{"formula": "antiperovskite Cr₃GaN", "xc": "PBE", "density of states within about 0.2 eV of the Fermi level [states/eV per atom]": 0.972}
{"formula": "cubic perovskite SrNbO3", "sg": "Pm-3m", "case": "-0.5% uniaxial strain along [110]", "xc": "LDA", "density of states within about 0.2 eV of the Fermi level [states/eV per atom]": 0.226, "energy relative to the unstrained cell [meV/atom]": 0.175, "uniaxial stress, positive in tension [GPa]": -0.930}
{"formula": "Ge4SiC3", "sg": "P3m1", "xc": "GFN1-xTB (tight binding)", "density of states within about 0.2 eV of the Fermi level [states/eV per atom]": 0.215}
{"formula": "NbRu₃Ta₂", "sg": "P4/mmm", "case": "strained +2.25% in shear between [100] and [001]", "xc": "r²SCAN+rVV10", "density of states within about 0.2 eV of the Fermi level [states/eV per atom]": 0.695}
{"formula": "Ag₂CoTa", "sg": "Imm2", "case": "under an applied pressure of 3 GPa", "xc": "LDA", "density of states within about 0.2 eV of the Fermi level [states/eV per atom]": 0.573, "mean Fermi velocity [10⁵ m/s]": 2.197}
{"formula": "Ga₃NSb₂", "sg": "I-4m2", "xc": "r²SCAN+rVV10", "density of states within about 0.2 eV of the Fermi level [states/eV per atom]": 0.304}
{"formula": "Ge₂NbSi₂Ti₃", "sg": "Pmmm", "case": "under an applied pressure of 8 GPa", "xc": "r²SCAN+rVV10", "density of states within about 0.2 eV of the Fermi level [states/eV per atom]": 0.526}
{"formula": "BaAlSi", "sg": "P-6m2", "case": "-1.5% biaxial strain in the (0001) plane, other dimensions held", "xc": "AM05", "density of states within about 0.2 eV of the Fermi level [states/eV per atom]": 0.585, "mean Fermi velocity [10⁵ m/s]": 4.133, "energy relative to the unstrained cell [meV/atom]": 6.248, "mean in-plane stress, positive in tension [GPa]": -2.522}
{"formula": "Cu₃GaNi₃Ta", "sg": "Pmmm", "case": "under an applied pressure of 4 GPa", "xc": "PBEsol", "density of states within about 0.2 eV of the Fermi level [states/eV per atom]": 0.939}
{"formula": "Al₂CuNi", "sg": "P4mm", "xc": "LDA", "density of states within about 0.2 eV of the Fermi level [states/eV per atom]": 0.309, "mean Fermi velocity [10⁵ m/s]": 6.837}
{"formula": "Ag₂CuSn", "sg": "Pmn2₁", "case": "-2.4% (001) biaxial strain", "xc": "PBE", "density of states within about 0.2 eV of the Fermi level [states/eV per atom]": 0.269, "energy relative to the unstrained cell [meV/atom]": 6.155, "mean in-plane stress, positive in tension [GPa]": -1.896}
{"formula": "YZn", "sg": "Pm-3m", "case": "constrained to the MgY lattice", "xc": "r2SCAN", "density of states within about 0.2 eV of the Fermi level [states/eV per atom]": 0.878, "mean Fermi velocity [10⁵ m/s]": 4.425}
{"formula": "TiS2", "sg": "P-3m1", "xc": "r2SCAN", "remark": "doubtful", "density of states within about 0.2 eV of the Fermi level [states/eV per atom]": 0.089}
{"formula": "Ca₂O₆RuTi", "sg": "Pmm2", "xc": "LDA", "density of states within about 0.2 eV of the Fermi level [states/eV per atom]": 0.331}
{"formula": "β-Ge₂Mo", "sg": "I4/mmm", "case": "-1% (001) biaxial strain", "xc": "PBEsol", "density of states within about 0.2 eV of the Fermi level [states/eV per atom]": 0.251, "mean Fermi velocity [10⁵ m/s]": 4.107, "energy relative to the unstrained cell [meV/atom]": 4.096, "mean in-plane stress, positive in tension [GPa]": -4.245}
{"formula": "NbWMoSi6", "sg": "Fmm2", "case": "-1.2% biaxial strain in the (001) plane", "xc": "r2SCAN", "density of states within about 0.2 eV of the Fermi level [states/eV per atom]": 0.261, "energy relative to the unstrained cell [meV/atom]": 7.332, "mean in-plane stress, positive in tension [GPa]": -7.196}
{"formula": "CoCu₂Ni", "sg": "P4mm", "case": "-2.4% (001) biaxial strain", "xc": "PBEsol", "density of states within about 0.2 eV of the Fermi level [states/eV per atom]": 0.719, "mean Fermi velocity [10⁵ m/s]": 3.536, "spin polarisation near the Fermi level [%]": -46.57, "largest spin moment on one atom [μB]": 1.538}
{"formula": "Ga2AlAsSb2", "sg": "I-4m2", "xc": "PBE", "remark": "doubtful: the k-mesh, or the interpolation on it, may be too coarse", "density of states within about 0.2 eV of the Fermi level [states/eV per atom]": 0.360}
{"formula": "CuCdS2", "sg": "P-4m2", "case": "on the lattice of CuZnS2", "xc": "LDA", "density of states within about 0.2 eV of the Fermi level [states/eV per atom]": 0.562, "mean Fermi velocity [10⁵ m/s]": 4.099}
{"formula": "ordered Hf₀.₂₅Ti₀.₇₅", "sg": "Imm2", "case": "uniaxially strained by +2.4% along [100]", "xc": "PBE", "density of states within about 0.2 eV of the Fermi level [states/eV per atom]": 1.107, "mean Fermi velocity [10⁵ m/s]": 2.580}
{"formula": "Se₄Te₂Zr₃", "case": "nanosheet, constrained to the Pt₃Se₄Te₂ lattice", "xc": "LDA", "density of states within about 0.2 eV of the Fermi level [states/eV per atom]": 0.187}
{"formula": "AgBi₂Cu₂Ni₃", "sg": "Pmm2", "xc": "MS2", "density of states within about 0.2 eV of the Fermi level [states/eV per atom]": 0.608}
{"formula": "Ni4AgCuSn2", "sg": "R-3m", "case": "+2.25% uniaxial strain along [0001]", "xc": "AM05", "density of states within about 0.2 eV of the Fermi level [states/eV per atom]": 0.524}
{"formula": "B2 CoFe", "sg": "Pm-3m", "xc": "PBE", "density of states within about 0.2 eV of the Fermi level [states/eV per atom]": 0.682, "mean Fermi velocity [10⁵ m/s]": 4.005, "spin polarisation near the Fermi level [%]": -53.96, "largest spin moment on one atom [μB]": 2.802, "expt.": "ordered moment = 3 μB (CuZn type, for Fe, ordered state)"}